Simulation summary

Within r2SCAN with HSE06 band edges, an Au₂Ga/ZnTe(001) Schottky junction (remark: this method failed its lab check) is found to have an electron barrier of 1.23 eV and a hole barrier of 0.73 eV.

a NiAl/AlN(101̄0) Schottky junction was studied in r2SCAN with HSE06 band edges (remark: this method failed its lab check), where its electron barrier equals 2.76 eV and its hole barrier equals 2.85 eV.

Within r2SCAN with HSE06 band edges, a Zr₃Si₂/Si(111) Schottky junction, with segregated Ir (remark: this method failed its lab check) is found to have an electron barrier of 0.38 eV and a hole barrier of 0.74 eV.

an Al(110) contact to single-layer SnS was studied in r2SCAN+rVV10 with HSE06 band edges (remark: this method failed a lab check: a barrier's change between two contacts, against spectra), where its electron barrier equals 0.74 eV and its hole barrier equals 1.398 eV.

Within DFT-r2SCAN, Ge in place of Ga at the interface of Pt(001) on GaN(0001) (1.42×10¹⁴ per cm²) (remark: the cell has a built-in field; a lone dopant may differ; an idealized interface; this method failed its lab check on Si and Ge) is found to have an electron barrier of 1.40 eV and a hole barrier of 0.95 eV.

a HfN/InGaP₂(001) Schottky junction was studied in r2SCAN with HSE06 band edges (remark: this method failed a lab check: a barrier's change between two contacts on one III–V crystal; this method failed a lab check: a barrier's change between two nitrides or other such compounds on Si or Ge), where its electron barrier equals 0.92 eV and its hole barrier equals 0.81 eV.

TiGe2 on ZnS(110) was studied in r2SCAN with HSE06 band edges (remark: this method failed a lab check: a barrier's change between two contacts on one III–V crystal; this method failed a lab check: a barrier's change between two nitrides or other such compounds on Si or Ge), where its electron barrier equals 1.31 eV and its hole barrier equals 2.05 eV.

an Ir(111) contact to single-layer TiS₃ was studied in r2SCAN+rVV10 with HSE06 band edges (remark: the sheet didn't stay whole; this method failed a lab check: a barrier's change between two contacts, against spectra), where its electron barrier equals 0.168 eV and its hole barrier equals 0.947 eV.